{"formula": "amorphous HfO2 between Pt(111) electrodes", "case": "Pt atom (bonded to 9 Pt at 2.77 to 3.06 Å and 2 Hf at 2.88 to 3.15 Å; 2.9 Å from the defect's centre; 0.3 Å outside the electrode's outer plane) at H on O's site (1.9 Å into the amorphous HfO2 from the electrode's outer plane) in a stack", "xc": "LAK ΔSCF on r2SCAN geometries", "remark": "atoms' shifts narrowly missed their lab check; one small model of the interface; the stack has a lower, rebuilt form; includes a wider rearrangement of the stack; atoms move off their sites", "core-level Pt 4f binding-energy shift (relative to the same atom without the defect) [eV]": -0.18}
{"formula": "surface Al(CH₃)₃ splitting into Al(CH₃)₂ and CH₃, all adsorbed, on Al/Rh-terminated RhAl(110) precovered with 3.0 PF₃ per nm²", "case": "A = 1.01 nm²", "xc": "rev-vdW-DF2", "remark": "this method puts whole depositions too far uphill; a bond is so stretched that an adsorbate may be little more than its pieces; an adsorbed state may be short-lived", "reaction energy (each species adsorbed separately) [eV]": -0.42}
{"formula": "bimolecular gas-phase insertion step SiF₂ + Ti(CH₃)Cl₃ → Ti(SiClF₂)(CH₃)Cl₂", "xc": "PW6B95-D3(BJ)//ωB97X-D3(BJ)", "remark": "the same calculation in ωB97M-V missed its lab check on activation energies", "activation enthalpy at 298 K (from separated reactants, singlet path) [kJ/mol]": -8.2}
{"formula": "(Y, W):HfO₂, antipolar orthorhombic Pbca, Y/(all cations) = 12.5%, W/(all cations) = 6.25%", "case": "fully relaxed Hf₂₆Y₄W₂O₆₄ supercell, one special quasi-random structure", "xc": "r2SCAN+rVV10", "mean Bader charge of Y [e]": 2.25, "mean Bader charge of Hf [e]": 2.73, "mean Bader charge of W [e]": 3.13, "mean Bader charge of O [e]": -1.35}
{"formula": "reaction Hf(N(CH3)2)2Cp(NH)* + H* → Hf(N(CH3)2)Cp(NH)* + HN(CH3)2* on Hf/N-terminated HfN(100)", "xc": "rev-vdW-DF2", "remark": "the barrier may be far too high, as the path may not begin at the reactant's lowest pose", "Hf-N distance in the transition state (breaking bond) [Å]": 3.52, "N-H distance in the transition state (forming bond) [Å]": 1.41, "magnitude of the transition state's imaginary frequency (rigid slab) [cm-1]": 630, "net Bader charge on the adsorbate in the transition state [e]": -0.75, "zero-point correction to the forward barrier [eV]": 0.00}
{"formula": "Pca2_1 ZrO₂ (011) slab in vacuum (8 cation layers)", "case": "P ∥ c, 3 HCl(ads) per face, 38 Å² cell", "xc": "PBEsol on r2SCAN+rVV10 geometries", "remark": "not checked against measurements; includes the effect of the field from its faces' net charge; it may have no barrier to the lower form; only metastable", "excess energy per surface area (mean of both faces, relative to the crystal and free HCl at 0 K) [J/m²]": -0.151, "energy relative to the bulk monoclinic (P21/c) phase and free HCl at 0 K [meV per cation]": 7.8}
{"formula": "a-InGaZnO (In:Ga:Zn = 1:3:6)", "case": "O atom (bonded to 1 In and 3 Zn; 3.11 Å from the defect) at an O vacancy holding one H (charge +1; as H on metal; the missing O was bonded to 4 Zn; nearest metals Zn at 1.8 Å, Zn at 2.1 Å, Zn at 2.7 Å, Zn at 2.8 Å and Ga at 3.5 Å)", "xc": "r²SCAN", "remark": "such values missed their lab check; a learned potential made the glass; the sign means little, as η is near 1", "quadrupole coupling C_Q of ¹⁷O [MHz]": 1.51, "field-gradient asymmetry η": 0.99}
{"formula": "W_Hf substitutional defect near the interface of amorphous HfO₂ on 1L WSe₂", "case": "d = 1.8 Å from interface 1 into a-HfO₂, local coordination 5 × O", "xc": "r2SCAN+rVV10", "remark": "one site in one model; includes a wider rearrangement of the stack; the same calculation in HSE06 missed its lab check", "effective correlation energy U (charge +1) [eV]": 0.90}
{"formula": "rhombohedral LaAlO₃", "sg": "R3̄c, No. 167", "case": "nickel replacing aluminum, spin magnetic moments of 0 and 1 μB in charge states +1 and 0, respectively", "xc": "r2SCAN + one-dimensional multiphonon theory with HSE06 coupling", "remark": "such values missed their lab check badly, and real capture can be far faster", "direct multiphonon capture cross-section at 300 K (hole capture at charge 0) [cm²]": 3.5e-16}
{"formula": "Si₀.₅Ge₀.₅(100)-(2×1) with its dimer atoms each bearing one Cl", "case": "etch step (*Ge)(*Si)GeCl2 + Cl(g) → (*Ge)GeCl3 + *Si• (Cl• breaking the Ge-Si back bond, from the Ge side; once the site has reacted with 1 Cl2), at a site where one Ge atom starts bonded to Cl at 2.18, Cl at 2.27, Si at 2.44, Ge at 2.53 Å, 1.22 nm² cell", "xc": "r2SCAN+rVV10", "remark": "includes the strain of a crowded layer; one random arrangement of the alloy; without the halogen atom's spin-orbit coupling", "zero-point correction to the adsorption energy before reaction [eV]": 0.01}
{"formula": "initially bare Ir(100), after adsorbing 13.6 O per nm²", "case": "reaction 1/2 O2(g) → O(surface), 1.18 nm² cell", "xc": "RPBE//r2SCAN+rVV10", "remark": "r2SCAN+rVV10 missed its lab check", "mean reaction energy (from zero up to this coverage) [eV]": -1.27, "mean reaction energy (from 10.2 per nm² up to this coverage) [eV]": -0.98}
{"formula": "step in which adsorbed CH₃CH(CH)NC(CH₃)NCH(CH₂)CH₃ and adsorbed O react to give adsorbed CH₃CH(CH)NC(CH₃)NCH(CH)CH₃ and adsorbed OH on Co(0001)", "xc": "harmonic transition-state theory on r2SCAN+rVV10//rev-vdW-DF2", "remark": "the same calculation in rev-vdW-DF2 missed its lab check on barriers; its magnetic state may differ from rev-vdW-DF2's; the barrier may be far too high, as the path may not begin at the reactant's lowest pose", "log10 of the forward rate constant in s⁻¹ (200 °C, per site at unit coverages)": 1.9, "log10 of the forward rate constant in s⁻¹ (300 °C, per site at unit coverages)": 3.9, "log10 of the forward rate constant in s⁻¹ (400 °C, per site at unit coverages)": 5.4, "log10 of the backward rate constant in s⁻¹ (300 °C, per site at unit coverages)": 0.6}